Simulation summary

| Crystal | Symmetry | Functional | Energy above the hull (EAH) [meV atom⁻¹] | ρ_calc [g/cm³] | Formation energy E_f calculated with spin–orbit coupling (SOC) [eV per atom] |
|---|---|---|---|---|---|
| LiMoSb2O8 | Cmmm | r²SCAN+U | 68 | 5.82 | -1.791 |